| formula | space group | system | functional | remark | result |
|---|---|---|---|---|---|
| glassy In2O3 | - | O atom (bonded to 4 In; to 3 In without the defect; 2.96 Å from the defect) at an O vacancy (charge +2; the missing O was bonded to 4 In; nearest metals In at 2.1 Å, In at 2.2 Å, In at 2.3 Å, In at 2.7 Å and In at 3.5 Å) | LAK on r2SCAN geometries | such values missed their lab check; a learned potential made the glass; the structure isn't a minimum in HSE06; includes a lasting rearrangement of the glass | ¹⁷O NMR quadrupolar coupling parameter C_Q 3.02 MHz |
| CH2C(C)C(C)CH2 adsorbed on the Ru(0001) surface | - | - | RPBE//rev-vdW-DF2 | the same calculation in rev-vdW-DF2 missed its lab check | E_f (vs. CH4(g), H2(g)) 7.51 eV |
| 4H-carborundum | P6_3mc | Y at the Si position, 4H polytype, charge 0, spin 1/2, on the quasi-cubic site of Si, about Cs symmetry, nucleus: Si with 4 C at 1.87 to 1.89 Å, 4.46 Å from the atom with the most spin, mean of 2 alike | PBEsol on HSE06 geometries | - | integrated spin magnetization in the atom's Voronoi volume 0.011 electrons |
| bare (110) face of molybdenum | - | reaction MoO2Cl2 → MoOCl2* + O* at a full inhibitor layer of 1-hexyne (bound by BuCCH → C6H9* + ½ H2; 5.9 per nm²), 1.54 nm² surface unit cell, gas-phase pressure of 10 Pa | transition-state theory on optB88-vdW//r2SCAN+rVV10 | not checked against measurements; from a constrained structure, not a true saddle; the inhibitors move aside, over an unknown barrier; the top may be a constrained point on the way into the layer; with estimated vibrations | log10 of the site-normalized net reaction rate in s⁻¹ at 250 °C, with competing channels neglected -22.6; log10 of the site-normalized net reaction rate in s⁻¹ at 400 °C, with competing channels neglected -17.7; log10 of the site-normalized net reaction rate in s⁻¹ at 550 °C, with competing channels neglected -14.5 |
| aqueous [FeF4]²⁻ | - | distorted tetrahedral, quintet | ωB97M-V/SMD//B3LYP-D4 with no outer waters | - | Wiberg bond order of the Fe–F bond 0.25 |
| Al(N(CH3)2)2 adsorbed on Al/Rh-terminated RhAl(110) | - | - | rev-vdW-DF2 | - | net Bader charge of the adsorbate 0.34 e; ΔΦ upon adsorption (1 adsorbate per 1.01 nm²) -1.22 eV; wavenumber of the stiffest harmonic adsorbate mode 2981 1/cm |
| the gas-phase reaction SnF4(NH3) → SnF4 + NH3 | - | - | PBE0-D3(BJ) | not checked against measurements | bond strength as the dissociation enthalpy at T = 298 K 115.0 kJ/mol; reaction entropy at 298 K and 1 bar 134 J/(mol K) |
| gaseous Ga(iBu)3 | - | - | PBE0-D3(BJ) | - | Ga-C bond length (central atom to ligand) 1.976 angstrom; intrinsic atomic orbital (IAO) charge of the central Ga atom 0.84 e; Bader partial charge on the Ga centre 1.28 e |
| the second transition state in the aqueous oxidation of the Si-P bond of SiH2(OH)-PH2 (a cluster model of phosphorus-doped silicon) by H2O2 | - | 3 further explicit waters, etchant at 1 mol/L, multistep oxidation; at this point: H transfer | ωB97M-V/SMD//B3LYP-D4 | - | Wiberg bond index of the Si–P bond to the leaving group 0.89; IAO atomic charge at the Si centre 1.03 e; leaving P atom charge (IAO) -0.21 e |
| the gas-phase dissociative ionization e⁻ + MoCl2(CO)3 → MoCl(CO)3 + Cl⁺ + 2 e⁻ | - | - | B2GP-PLYP-D3(BJ)//ωB97X-D3(BJ) | not checked against measurements; a ground state's spin is unsure | E_th (thermochemical, 0 K) 15.94 eV |
| α-cristobalite SiO2(101) with 4.9 F per nm² | - | ligand transfer F* + Hacac → acac* + HF, which hands acac to a top Si atom (originally bonded to 3 O and 1 F), 1.63 nm² cell | RPBE//r2SCAN+rVV10 | not checked against measurements; the product has a lower form | reaction energy at infinite separation of both reactants and products 1.32 eV; desorption energy (E_des) of the gas-phase product 0.25 eV |
| Cl_Co substitution at the Σ11 (113)[1-10] STGB in CaF2-type CoSi2 | - | 2.13 solute atoms/nm² | r2SCAN + Landauer transport | this method missed its lab check on pure metals' clean boundaries; the solute changed the boundary's structure | RA_doped − RA_clean 1.07 fΩ m²; resistance-area product 3.03 fΩ m²; ⟨R⟩, average electron reflection probability 70.9 %; conductance per area from the Landauer formula 0.2338 ×10¹⁵ S/m² |
| loss of one H atom from adsorbed SiHOCH3 to the surface, forming SiOCH3* and H*, on Si-terminated NbSi2(10-12) | - | - | r2SCAN+rVV10//rev-vdW-DF2 | not checked against measurements; the surface itself rearranges | energy change of the surface reaction, each species adsorbed on its own -0.43 eV |
| amorphous Si4O5N2 | - | one Ne atom, at one cell's bottleneck, in a ring of 6 Si, 1 N and 5 O atoms, centred 2.07 Å from the nearest atom of the undisturbed glass, closest contact Ne to O 2.35 Å | r2SCAN+rVV10 | a learned potential made the glass | hopping distance for the barrier crossing 4.9 angstrom; maximum displacement of any glass atom between the initial and final states of the hop 0.0 angstrom; hopping barrier for that one jump from its shallower minimum, using coarser settings 0.73 eV; energy barrier for that single jump from its lower-energy side at coarser settings 0.76 eV |
| 4H-SiC (P63mc) with Al on 2.08% of the Si sites (1.0×10²¹ cm⁻³) | - | periodic array of neutral dopants, site beside 4 C (hexagonal), at the undoped r2SCAN lattice, site symmetry 3m, no spin-orbit coupling | HSE06 on r2SCAN geometries | not checked against measurements; another form is close in energy, and other methods may prefer it | Fermi velocity relative to that of the undoped band, corrected for supercell zone folding 0.98; spectral weight of the unfolded band at the Fermi surface 90 %; Al-projected weight of the band at E_F 1.8 %; fraction of the band on the replaced host atom prior to doping, at the Fermi surface 0.5 % |
| the reaction cyclo[CH(CH2CH3)CH2CH2CH2CH2]* → cyclo[C(CH2CH3)CH2CH2CH2CH2]* + H* on Si-terminated IrSi(011) (axes b < a < c) | - | - | harmonic transition-state theory on optB88-vdW//rev-vdW-DF2 | the same calculation in rev-vdW-DF2 missed its lab check on barriers | log10 of the forward rate constant in s⁻¹ at 200 °C -0.6; log10 of the forward rate constant in s⁻¹ at 300 °C 1.6; log10 of the forward rate constant in s⁻¹ at 400 °C 3.2; log10 k_b (s⁻¹ per site, unit coverages) at 300 °C -0.3; log10 of the probability of reaction per surface impingement from the gas at 300 °C -8.5 |